{"formula": "SrMg2Se3", "sg": "P-3m1", "xc": "r²SCAN+rVV10", "ρ [g/cc]": 4.41, "energy relative to competing phases [meV per atom]": 56, "atomisation energy per atom [eV/atom]": 4.00}
{"formula": "TiSn7O16", "sg": "C2", "xc": "r²SCAN+rVV10", "ρ [g/cc]": 6.78, "energy relative to competing phases [meV per atom]": 20, "atomisation energy per atom [eV/atom]": 5.23}
{"formula": "B2Ru3", "sg": "P6_3/mmc, No. 194", "xc": "r2SCAN", "ρ [g/cc]": 9.99, "energy relative to competing phases [meV per atom]": 37, "atomisation energy per atom [eV/atom]": 6.50, "total density of states (TDOS) at E_F [per eV per atom]": 0.45}
{"formula": "AuLiPb2Pt4Sc2Sn3Zr3", "sg": "I-4m2, No. 119", "xc": "r²SCAN+rVV10", "ρ [g/cc]": 10.53, "energy relative to competing phases [meV per atom]": 0, "atomisation energy per atom [eV/atom]": 5.53}